First-principles data

A Ga atom (neighbours O at 1.86, 1.94, 1.98 and 2.03 Å; H at 1.86 Å; nearest metal Zn at 2.88 Å; 1.86 Å from the defect) with the most spin in its sphere at an O vacancy holding two H (charge +1; as H2; the missing O was bonded to 2 Ga and 2 Zn; nearest metals Ga at 2.2 Å, Ga at 2.3 Å, Zn at 2.3 Å, Zn at 2.4 Å and Zn at 3.4 Å) in amorphous gallium-zinc oxide (2:1 Ga:Zn) was studied in DFT-r2SCAN (remark: not checked against measurements; a learned potential made the glass; this method's Ga and In couplings were 30 to 70% too small in two measured radicals; the isotropic part lacks core polarization; this form is never the stable one in HSE06), where its isotropic ⁶⁹Ga hyperfine coupling equals 1280 MHz, its principal ⁶⁹Ga hyperfine value (smallest in size) equals 1235 MHz, its principal ⁶⁹Ga hyperfine value (middle in size) equals 1239 MHz and its principal ⁶⁹Ga hyperfine value (largest in size) equals 1367 MHz.